Calculated properties

1. orthorhombic silicon diarsenide, anion: As: r2SCAN+rVV10 ΔE_hydrolysis (to AsH3) -1.41 eV per H₂O